{"formula": "CuPt-ordered InSb₀.₅As₀.₅(112̄0)", "case": "top layer In₂SbAs, then In₂SbAs", "xc": "r2SCAN+rVV10", "surface relaxation Δz of the outer Sb atoms (relative to the slab center, outward positive) [angstrom]": 0.48, "surface relaxation Δz of the outer As atoms (relative to the slab center, outward positive) [angstrom]": 0.06}
{"formula": "L12 TaCo₃(110)", "case": "top layer half a layer of Co, then TaCo", "xc": "r2SCAN", "surface relaxation Δz of the outer Co atoms (relative to the slab center, outward positive) [angstrom]": -0.20}
{"formula": "Ba₂InO₃F(102)", "sg": "P4/nmm", "case": "top layer O, then In (out of InO), half a layer of Ba, O, O (out of InO) and F", "xc": "r2SCAN", "surface relaxation Δz of the outer O atoms (relative to the slab center, outward positive) [angstrom]": 0.07}
{"formula": "CdIn₄As₄Se(112̄0)", "sg": "R3m", "case": "top layer CdIn₄As₄Se, then CdIn₄As₄Se", "xc": "r2SCAN+rVV10", "surface relaxation Δz of the outer In atoms (relative to the slab center, outward positive) [angstrom]": -0.48, "surface relaxation Δz of the outer Cd atoms (relative to the slab center, outward positive) [angstrom]": -0.48, "surface relaxation Δz of the outer Se atoms (relative to the slab center, outward positive) [angstrom]": 0.15, "surface relaxation Δz of the outer As atoms (relative to the slab center, outward positive) [angstrom]": 0.28}
{"formula": "Ca3TeO6", "sg": "P21/c", "case": "(10-1) surface, ending in O over O, O and Ca", "xc": "r2SCAN", "surface relaxation Δz of the outer O atoms (relative to the slab center, outward positive) [angstrom]": -0.28}
{"formula": "Sr3Fe2O5", "sg": "Immm", "case": "(011) surface, ending in half a plane of Sr over O, Sr and O", "xc": "r2SCAN+U", "surface relaxation Δz of the outer Sr atoms (relative to the slab center, outward positive) [angstrom]": -0.08}
{"formula": "Bi₂GaO₅(001)", "sg": "C2/c", "case": "top layer Bi, then O", "xc": "r2SCAN", "surface relaxation Δz of the outer Bi atoms (relative to the slab center, outward positive) [angstrom]": -0.46}
{"formula": "rock salt SrSe(110)", "sg": "Fm3̄m", "case": "top layer SrSe, then SrSe", "xc": "r2SCAN+rVV10", "surface relaxation Δz of the outer Sr atoms (relative to the slab center, outward positive) [angstrom]": -0.16, "surface relaxation Δz of the outer Se atoms (relative to the slab center, outward positive) [angstrom]": 0.00}
{"formula": "Rh₃Te₂(100)", "sg": "Cmcm", "case": "top layer Rh₃Te₂, then Rh₃Te₂", "xc": "r2SCAN", "surface relaxation Δz of the outer Rh atoms (relative to the slab center, outward positive) [angstrom]": -0.24}
{"formula": "YSc(100)", "sg": "Pmma", "case": "top layer YSc, then YSc", "xc": "r2SCAN", "surface relaxation Δz of the outer Y atoms (relative to the slab center, outward positive) [angstrom]": 0.01, "surface relaxation Δz of the outer Sc atoms (relative to the slab center, outward positive) [angstrom]": -0.10}
{"formula": "LaSeF(0001)", "sg": "P6₃/mmc", "case": "top layer half a layer of LaF, then Se", "xc": "r2SCAN", "surface relaxation Δz of the outer La atoms (relative to the slab center, outward positive) [angstrom]": -0.42, "surface relaxation Δz of the outer F atoms (relative to the slab center, outward positive) [angstrom]": 0.72}
{"formula": "SrAgVO4", "sg": "P21/m", "case": "(101) surface, ending in O over 3 O", "xc": "r2SCAN", "surface relaxation Δz of the outer O atoms (relative to the slab center, outward positive) [angstrom]": 0.27}
{"formula": "Mg₄CuGa(100)", "sg": "I422", "case": "top layer 2 Mg, then CuGa", "xc": "r2SCAN", "surface relaxation Δz of the outer Mg atoms (relative to the slab center, outward positive) [angstrom]": -0.17}
{"formula": "zinc-blende GaAs", "sg": "F-43m", "case": "(110) surface, ending in GaAs over GaAs", "xc": "r2SCAN", "surface relaxation Δz of the outer Ga atoms (relative to the slab center, outward positive) [angstrom]": -0.45, "surface relaxation Δz of the outer As atoms (relative to the slab center, outward positive) [angstrom]": 0.23}
{"formula": "rock salt HoSe(110)", "sg": "Fm3̄m", "case": "top layer HoSe, then HoSe", "xc": "r2SCAN", "surface relaxation Δz of the outer Ho atoms (relative to the slab center, outward positive) [angstrom]": -0.21, "surface relaxation Δz of the outer Se atoms (relative to the slab center, outward positive) [angstrom]": 0.12}
{"formula": "chalcopyrite CdGeAs₂(110)", "sg": "I4̄2d", "case": "top layer As, then CdGe", "xc": "r2SCAN+rVV10", "surface relaxation Δz of the outer As atoms (relative to the slab center, outward positive) [angstrom]": 0.38}
{"formula": "Zr₂Cr₃Mn(201̄)", "sg": "C2/m", "case": "top layer half a layer of Cr, then Zr", "xc": "r2SCAN", "surface relaxation Δz of the outer Cr atoms (relative to the slab center, outward positive) [angstrom]": -0.05}
{"formula": "Ba₂V₂Te₂O₁₁(100)", "sg": "P2₁/m", "case": "top layer 2 O, then 2 Ba", "xc": "r2SCAN", "surface relaxation Δz of the outer O atoms (relative to the slab center, outward positive) [angstrom]": -0.06}
{"formula": "LuSn₂(001)", "sg": "Cmcm", "case": "top layer LuSn₂, then LuSn₂", "xc": "r2SCAN", "surface relaxation Δz of the outer Lu atoms (relative to the slab center, outward positive) [angstrom]": -0.02, "surface relaxation Δz of the outer Sn atoms (relative to the slab center, outward positive) [angstrom]": 0.14}
{"formula": "triclinic Ca₅(AsO₄)₃F apatite(001)", "case": "top layer CaF, then As", "xc": "r2SCAN", "surface relaxation Δz of the outer F atoms (relative to the slab center, outward positive) [angstrom]": -0.03, "surface relaxation Δz of the outer Ca atoms (relative to the slab center, outward positive) [angstrom]": -0.35}
{"formula": "Y₂Pt₆Al(110)", "sg": "C2/m", "case": "top layer Pt, then Y", "xc": "r2SCAN", "surface relaxation Δz of the outer Pt atoms (relative to the slab center, outward positive) [angstrom]": -0.08}
{"formula": "Heusler LuNi2Sn", "sg": "Fm-3m", "case": "(100) surface, ending in half a plane of Ni over LuSn", "xc": "r2SCAN", "surface relaxation Δz of the outer Ni atoms (relative to the slab center, outward positive) [angstrom]": -0.39}
{"formula": "GdCuAs2", "sg": "P4/nmm", "case": "(102) surface, ending in CuAs over Gd", "xc": "r2SCAN", "surface relaxation Δz of the outer As atoms (relative to the slab center, outward positive) [angstrom]": 0.00, "surface relaxation Δz of the outer Cu atoms (relative to the slab center, outward positive) [angstrom]": -0.36}
{"formula": "BaAl₄S₇(100)", "sg": "Pmn2₁", "case": "top layer half a layer of BaS, then AlS₂", "xc": "r2SCAN", "surface relaxation Δz of the outer S atoms (relative to the slab center, outward positive) [angstrom]": 0.08, "surface relaxation Δz of the outer Ba atoms (relative to the slab center, outward positive) [angstrom]": -0.41}
{"formula": "PrY₃S₆(301̄)", "sg": "P2₁/m", "case": "top layer S, then 2 S", "xc": "r2SCAN", "surface relaxation Δz of the outer S atoms (relative to the slab center, outward positive) [angstrom]": -0.14}
{"formula": "CsCuUSe₃(010)", "sg": "Cmcm", "case": "top layer Cs, then 2 Se", "xc": "r2SCAN+rVV10", "surface relaxation Δz of the outer Cs atoms (relative to the slab center, outward positive) [angstrom]": -0.33}
{"formula": "Ba₃Al₁₀GeO₂₀(100)", "sg": "C2/m", "case": "top layer 2 O, then Ba", "xc": "r2SCAN", "surface relaxation Δz of the outer O atoms (relative to the slab center, outward positive) [angstrom]": -0.39}
{"formula": "PtBi2", "sg": "Pbca", "case": "(100) surface, ending in Bi over Bi and 2 Pt", "xc": "r2SCAN+rVV10", "surface relaxation Δz of the outer Bi atoms (relative to the slab center, outward positive) [angstrom]": -0.05}
{"formula": "La₂Ni₄GaP₃(112)", "sg": "P4̄m2", "case": "top layer NiP, then La₂Ni₂GaP", "xc": "r2SCAN", "surface relaxation Δz of the outer Ni atoms (relative to the slab center, outward positive) [angstrom]": -0.38, "surface relaxation Δz of the outer P atoms (relative to the slab center, outward positive) [angstrom]": -0.19}
{"formula": "MgCrO₄(110)", "sg": "C2/m", "case": "top layer half a layer of O, then half a layer of O and Cr", "xc": "r2SCAN", "surface relaxation Δz of the outer O atoms (relative to the slab center, outward positive) [angstrom]": 0.04}
{"formula": "kagome-staircase Ni₃V₂O₈(010)", "case": "top layer half a layer of O, then NiVO₂", "xc": "r2SCAN+U", "surface relaxation Δz of the outer O atoms (relative to the slab center, outward positive) [angstrom]": -0.08}
{"formula": "Ti₂FeSi₂(010)", "sg": "C2/m", "case": "top layer Ti₂FeSi₂, then Ti₂FeSi₂", "xc": "r2SCAN", "surface relaxation Δz of the outer Fe atoms (relative to the slab center, outward positive) [angstrom]": 0.15}